Calculated properties

| crystal | system | method | remark | result |
|---|---|---|---|---|
| fluorinated (1̄11) surface of monoclinic HfO₂ with 18.3 F atoms per nm² | surface Hf atom (bonded to 5 F and 3 O; 2.0 Å below the adsorbate-free surface's top heavy atom) beside intact adsorbed SiMe3(OMe), coverage 0.76 per nm² | HSE06 ΔSCF on r2SCAN+rVV10 geometries | its lab check passed, but had no case like this; the surface is metastable, as it has a lower form; its calibration, in a metal, may not carry over; a bond of the surface opens; less sure for a transition metal in a compound | Hf 4f7/2 BE (vs. E_vac of the adsorbate-free surface, one-point calibration to experiment) 24.71 eV |
| (101)-oriented alpha-cristobalite SiO₂ with a silanol number of 4.9 OH/nm2 (all single silanols) | reaction O-GaMe2* + glycol → O-GaMe(OCH2CH2OH)* + CH4 (co-reactant's ligand exchange; following O-H* + GaMe3 → O-GaMe2* + CH4; the grafted Ga is bonded to one O and one OH of the surface), 1.63 nm² cell | transition-state theory on HSE06-D3(BJ)//r2SCAN+rVV10 | r2SCAN+rVV10 missed its lab check on barriers | lg(k/s⁻¹) for passage over the barrier from the adsorbed state at 100 °C -4.1; lg(k/s⁻¹) for passage over the barrier from the adsorbed state at 200 °C -0.7; lg(k/s⁻¹) for passage over the barrier from the adsorbed state at 300 °C 1.6; lg(k/s⁻¹) for passage over the barrier from the adsorbed state at 400 °C 3.1 |